r²SCAN+rVV10 gives the reaction O-Ni(acac)* + H2O + H2O → O-Ni(OH)* + Hacac + H2O (co-reactant's ligand exchange; following O-H* + Ni(acac)2 → O-Ni(acac)* + Hacac; the grafted Ni is bonded to one O and one OH of the surface) on hydroxylated (101) surface of α-cristobalite SiO2, 4.9 OH nm⁻², all single silanols (1.63 nm² surface cell) a zero-point correction to the co-adsorption energy of both molecules before reaction of 0.23 eV and a ZPE(separated products) − ZPE(separated reactants) of 0.09 eV. r²SCAN+rVV10 gives the etch step (*Ge)(*GeH)2GeF + HF(g) + NH3(g) → (*GeH)2GeF2 + *GeH + NH3(g) (HF breaking the Ge-Ge back bond, with NH3 as the proton's relay) on H-terminated Ge(110) (one H per surface Ge atom) (1.36 nm² surface cell) a change in zero-point energy on co-adsorption of the two molecules before they react of 0.16 eV and a ΔE_ZPE (separated reactants → separated products) of 0.00 eV.